According to r²SCAN, Fe5Ir4 [#139] (remark: not the ground state) has a C13 of 193.4 GPa, a C33 of 309.8 GPa, a C44 of 135.6 GPa, a maximum atom-resolved spin moment of 3.080 μB, a ν (Hill average) of 0.323 and a longitudinal acoustic velocity (polycrystalline average) of 4.880 km/s.
According to PET-OMat-S+D3(BJ) (machine-learned potential), a substitutional Ga impurity at the Cd site (Ga(Cd)) (site 5 of 7) in Cd7STe6 [#160] (site fraction 1/21) has an energy of substitution of 0.4 eV.
At the r2SCAN+D3(BJ) level, a neutral vacant Sb site (Va(Sb)) in In4GaP3Sb2 [#119] (30 atoms per supercell, pure elements as reference) (remark: doubtful: it includes the strain energy of another functional's geometry) shows a defect formation energy of 2.0 eV.
According to r²SCAN, a slab model of the (001) surface of NbV2Ga2 (thickness ≈ 10 Å, indexed as {110} in the underlying tetragonal cell, Ti substituted for the outermost V) has a density of states within about 0.2 eV of the Fermi energy of 0.690 states/eV per atom, a spin polarization near the Fermi level of 18.81 % and a maximum atom-resolved spin moment of 0.858 μB.
At the r²SCAN level, a substitutional Mo impurity at the Cd site (Mo(Cd)) in CdIn2O4 [#141] (site fraction 1/4) (remark: doubtful: the moment doesn't fit the electron count, so bands are partly filled on this k-mesh) shows a theoretical largest energy gap near the Fermi level of 1.472 eV and a theoretical energy gap between occupied and unoccupied states of 0.000 eV.
At the vdW-DF2 level, a sheet of Hf5SSe8Te [Cm] (2 layers) shows a VBM depth below vacuum of 5.7 eV.
At the LDA level, WMoSSe3 [#10] shows a theoretical largest energy gap near the Fermi level of 0.765 eV and a theoretical energy gap between occupied and unoccupied states of 0.765 eV.
According to r2SCAN+rVV10, the (11-20) surface of CrMoCN [P-3m1] (6.9 Å film) (remark: doubtful) has a work function of 4.3 eV.
According to r²SCAN, a sheet of ScSe2 [P-1] (2 layers) has a VBM depth below vacuum of 6.3 eV.
At the GGA-PBEsol level, a substitutional Ga impurity at the Si site (Ga(Si)) in Ca4Al3Si [#25] (site fraction 1/4) shows a density of states within about 0.4 eV of the Fermi energy of 0.615 states/eV per atom.
At the r²SCAN level, a substitutional Mn impurity at the Ir site (Mn(Ir)) in Sr4IrO6 [#167] (site fraction 1/4) shows an energy of substitution of -3.5 eV.
At the rMS-RPBEl level, a substitutional Gd impurity at the Y site (Gd(Y)) in ThSi2-type YSi2 (site fraction 1/10) (remark: doubtful: it includes the strain energy of another functional's geometry) shows an energy of substitution of -0.1 eV.
According to mBEEF, Ca2Pd4Ga3Sb [P-4m2] has a density of states within about 0.4 eV of the Fermi energy of 0.430 states/eV per atom.
At the r²SCAN level, ZrAuCu(100) [#107] (5.1-Å-thick slab) shows an E_surf of 1.9 J/m².
According to r2SCAN+rVV10+SOC, SnPb3Se2Te2 [#42] has a cell volume per atom of 32 A^3/atom.
According to PET-OMat-S (machine-learned potential), neutral Au on the Cs site (Au(Cs)) in CsRbAuP [#38] (32 atoms per supercell, pure elements as reference) has a defect formation energy of 0.1 eV.
According to r²SCAN, ordered Pt3Ge1.5Si0.5 [#38] has a lattice constant a of 7.550 Å, a lattice parameter b of 3.481 Å, a unit-cell parameter c of 12.12 Å, a D_calc of 14.77 g/cm3, an average nearest-neighbor distance ⟨dNN⟩ of 2.523 Å and a smallest interatomic separation of 2.489 Å.
According to r²SCAN, AgAl3(100) [#59] (7.3-Å-thick slab) has an E_surf of 0.9 J/m².
According to MACE-MPA-0 (machine-learned potential), a neutral Cu-on-Ni antisite (site 1 of 3) in CoNi3Cu2Al6 [Amm2] (24-atom cell, from the pure elements) has a defect formation energy of 0.8 eV.
At the HSE06 level, Sr2AsPF2 [#6] shows a theoretical E_gap of 0.0 eV.
At the BEEF-vdW level, RhTaO4(001) [#13] (10.2-Å-thick slab) shows an electron affinity χ of 5.8 eV.
At the r2SCAN-L level, V3Ru2Fe2 [#166] (remark: doubtful: it includes the strain energy of another functional's geometry) shows a formation enthalpy of -0.2 eV/atom.
According to optPBE-vdW, the neutral O interstitial (O(i)) in HfTaNbC3 [#156] (48 atoms/cell) has a density of states within about 0.4 eV of the Fermi energy of 0.374 states/eV per atom.
According to HSE06, a substitutional Pd impurity at the Zr site (Pd(Zr)) in reidite (ZrSiO4) (site fraction 1/4) has a lattice constant a of 4.698 Å, a unit-cell parameter c of 10.67 Å, an average nearest-neighbor distance at the 8-coordinate dopant site of 2.250 Å and a volume change per atom of 0.371 %.
According to rVV10, ScBiSb2Se6 [Cm] has a theoretical E_gap of 0.6 eV.
At the r2SCAN+SOC level, the neutral As self-interstitial (As(i)) in Sc4As3S [#65] (32 atoms/cell) shows a density of states within about 0.4 eV of the Fermi energy of 0.241 states/eV per atom.
According to GGA-PBEsol, Gd2ZrO5 [#63] has a bulk elastic modulus of 144 GPa.
According to HSE12, Ca3Sc3ZnS8 [R-3m] has a density of states within about 0.4 eV of the Fermi energy of 0.189 states/eV per atom.
At the WC level, Ba2SrTiAl2O9 [#164] (remark: doubtful: the average over energy may be far from the value at the Fermi level itself, and can even change the other way) shows a density of states within about 0.4 eV of the Fermi energy of 0.669 states/eV per atom.
According to GGA-PBEsol, AgCu3(001) [#74] (14.8-Å-thick slab) (remark: doubtful) has a density of states within about 0.2 eV of the Fermi energy of 0.305 states/eV per atom.
At the GGA-PBEsol level, a sheet of Ta2BSe2 shows a work function of 5.1 eV.
At the OFR2 level, a substitutional P impurity at the O site (P(O)) (5-fold site) in Li3TaO4 [#13] (site fraction 1/16) (remark: doubtful) shows a net spin magnetic moment per cell of 1 μB.